r²SCAN with HSE06 band edges predicts that La on Ba's site in Ba2InGaO5 (Imma) (in the growth that favours it most) (remark: further charges may be stable) has a defect formation energy E^f for a mid-gap Fermi level of -0.25 eV. r²SCAN with HSE06 band edges gives silicon on the aluminum site in monoclinic Al2Si2O7 (C2/c) (optimal growth conditions for forming the defect) a defect formation energy E^f for a mid-gap Fermi level of 0.58 eV. r²SCAN+rVV10 with HSE06 band edges gives chlorine on the fluorine site in triclinic C13H8AgF3N2O3S2 (P-1) (2i, frac. coords. 0.33 0.92 0.91, atomic μ fixed by the host's decomposition phases) a defect formation energy E^f for a mid-gap Fermi level of 0.58 eV. r²SCAN with HSE06 band edges gives Gd on Rb's site in RbTiO(PO4) (Pna21) (site 4a at 0.12 0.78 0.25, in the growth that favours it most) (remark: further charges may be stable) a defect formation energy E^f for a mid-gap Fermi level of -0.99 eV. r²SCAN with HSE06 band edges predicts that aluminum on the tin site in orthorhombic calcium aluminum tin oxide (Ca2Al2Sn2O9) (Pbcn) (optimal growth conditions for forming the defect) has a defect formation energy E^f for a mid-gap Fermi level of 1.15 eV. r²SCAN with HSE06 band edges predicts that Cl on O's site in Hg2(AsO4)F (C2/c) (site 8f at 0.14 0.3 0.36, in equilibrium with the phases into which the crystal would decompose) has a defect formation energy E^f for a mid-gap Fermi level of 0.89 eV. r²SCAN with HSE06 band edges predicts that chlorine on the oxygen site in hexagonal Sr5V3O12F (P63/m) (Wyckoff position 12i (0.09, 0.34, 0.57), at the chemical potential limit that most favours the defect) (remark: further charges may be stable) has a defect formation energy E^f for a mid-gap Fermi level of 1.17 eV. r²SCAN+rVV10 with HSE06 band edges gives silicon on the vanadium site in alpha-V2O5 (optimal growth conditions for forming the defect) a defect formation energy E^f for a mid-gap Fermi level of 2.81 eV.